L21 MnCo₂Sn, +3% uniaxial strain along [110]
functional: HSE06
calculated band-gap energy: 0.00 eV

tetragonal Mg₅S₂Te₃ [I4̄m2], +1.8% shear strain between [110] and [001]
functional: HSE12
calculated band-gap energy: 3.41 eV

tetragonal Ac₂SeSBr₂ [P4̄m2]
functional: PBEsol
calculated band-gap energy: 2.77 eV

monoclinic francium cesium potassium chloride Fr₂CsK₃Cl₆ [C2/m]
functional: r²SCAN
calculated band-gap energy: 5.24 eV

geikielite (magnesium titanium trioxide) [R3̄], -3.6% uniaxial strain along [1-100], other dimensions held
functional: DD-PBE0
calculated band-gap energy: 5.75 eV
lab value: unstrained MgTiO3 (geikielite, R-3): band gap 3.7 eV

MgAuGaSe3 [Cm]
functional: TM
calculated band-gap energy: 0.00 eV

tetragonal nickel rhodium silicide NiRhSi₄ [P4/mmm]
functional: HSE03
calculated band-gap energy: 0.00 eV

triclinic Sr₄SnSi₂GeO₁₂ [P1]
functional: HSE06
calculated band-gap energy: 4.54 eV